Simulation summary

amorphous indium gallium zinc oxide with an atomic ratio of In:Ga:Zn = 1:3:6, Zn atom (neighbours O at 1.92, 2.00 and 2.07 Å; nearest metal Ga at 2.89 Å; 1.8 Å from the defect) with the most spin in its sphere at an O vacancy (charge +1; the missing O was bonded to 1 In, 1 Ga and 2 Zn; nearest metals Zn at 1.8 Å, Zn at 1.9 Å, Ga at 2.3 Å, In at 2.5 Å and Zn at 2.8 Å) by r2SCAN meta-GGA (remark: not checked against measurements; a learned potential made the glass; the isotropic part lacks core polarization; this form is never the stable one in HSE06) -> isotropic ⁶⁷Zn hyperfine coupling 288 MHz, principal ⁶⁷Zn hyperfine value (smallest in size) 278 MHz, principal ⁶⁷Zn hyperfine value (middle in size) 280 MHz, principal ⁶⁷Zn hyperfine value (largest in size) 305 MHz
amorphous indium gallium zinc oxide with an atomic ratio of In:Ga:Zn = 2:1:3, Zn atom (neighbours O at 1.96, 1.99, 2.01 and 2.04 Å; nearest metal Zn at 2.80 Å; 2.01 Å from the defect) at an O vacancy (charge +1; the missing O was bonded to 2 In and 2 Zn; nearest metals Zn at 2.0 Å, In at 2.0 Å, In at 2.4 Å, Zn at 2.8 Å and In at 3.4 Å) by LAK on r²SCAN geometries (remark: not checked against measurements; a learned potential made the glass; it may ionize in a larger cell; the isotropic part lacks core polarization; this form is never the stable one in HSE06) -> isotropic ⁶⁷Zn hyperfine coupling 11.2 MHz, principal ⁶⁷Zn hyperfine value (smallest in size) 8.7 MHz, principal ⁶⁷Zn hyperfine value (middle in size) 10.8 MHz, principal ⁶⁷Zn hyperfine value (largest in size) 14.0 MHz
amorphous indium gallium zinc oxide with an atomic ratio of In:Ga:Zn = 5:1:3, metal with the most spin at an O vacancy (charge +1) by HSE06 on r²SCAN geometries (remark: not checked against measurements; a learned potential made the glass; the isotropic part lacks core polarization; such forms are almost never the stable ones; most sites may ionize in a larger cell) -> isotropic ⁶⁷Zn hyperfine coupling (mean over 4 sites where that is Zn) 315 MHz, isotropic ⁶⁷Zn hyperfine coupling (lowest of 4 sites where that is Zn) 249 MHz, isotropic ⁶⁷Zn hyperfine coupling (highest of 4 sites where that is Zn) 393 MHz, scatter (1σ) of the isotropic ⁶⁷Zn hyperfine coupling (over 4 sites where that is Zn) 75 MHz
amorphous indium gallium zinc oxide with an atomic ratio of In:Ga:Zn = 1:1:2, Zn atom (neighbours O at 1.94, 1.97, 1.98 and 2.07 Å; nearest metal Zn at 2.77 Å; 4.98 Å from the defect) at an O vacancy (charge +1; the missing O was bonded to 1 Ga and 2 Zn; nearest metals Ga at 1.9 Å, Zn at 2.1 Å, Zn at 2.5 Å, Zn at 3.2 Å and Ga at 3.3 Å) by HSE06 on r²SCAN geometries (remark: not checked against measurements; a learned potential made the glass; the isotropic part lacks core polarization; this form is never the stable one in HSE06) -> isotropic ⁶⁷Zn hyperfine coupling 8.6 MHz, principal ⁶⁷Zn hyperfine value (smallest in size) 7.7 MHz, principal ⁶⁷Zn hyperfine value (middle in size) 8.3 MHz, principal ⁶⁷Zn hyperfine value (largest in size) 9.7 MHz